Computed values

PET-MAD-S 1.6 (machine-learned potential) run on CaY2Au2AgIn3 (space group Ima2) finished: Hill shear modulus = 29.67 GPa, aggregate Young's modulus Y (VRH) = 77.61 GPa, highest Γ-point phonon frequency of the simulation cell = 187.7 cm⁻¹, energy relative to the ordered Amm2 structure = -5.454 meV/atom, VRH Poisson's ratio = 0.308, isotropic aggregate VP = 3.547 km/s
PET-OMat-S (machine-learned potential) run on CuNi2VS4 (space group P-42m, No. 111) finished: Hill shear modulus = 21.52 GPa, aggregate Young's modulus Y (VRH) = 55.02 GPa, elastic tensor component C11 = 91.12 GPa, elastic tensor component C12 = 18.51 GPa, elastic tensor component C13 = 16.71 GPa, elastic tensor component C33 = 86.14 GPa
PET-OMat-S (machine-learned potential) run on MgPd4Zn2Ga (space group Cmmm, No. 65) finished: Hill shear modulus = 41.30 GPa, aggregate Young's modulus Y (VRH) = 111.8 GPa, highest Γ-point phonon frequency of the simulation cell = 281.9 cm⁻¹, energy relative to the ordered P4/mmm structure = -0.873 meV/atom, VRH Poisson's ratio = 0.353, isotropic aggregate VP = 4.485 km/s
PET-MAD-S 1.6 (machine-learned potential) run on Sn6N6TeS2 (space group P-31m, No. 162) finished: Hill shear modulus = 27.42 GPa, aggregate Young's modulus Y (VRH) = 76.71 GPa, elastic tensor component C11 = 213.3 GPa, elastic tensor component C12 = 107.7 GPa, elastic tensor component C13 = 83.58 GPa, elastic tensor component C33 = 174.2 GPa